First-principles data

CoIn2Sn (Cmcm) was studied in r²SCAN, where its Fermi-level DOS including spin-orbit effects equals 0.36 per eV per atom.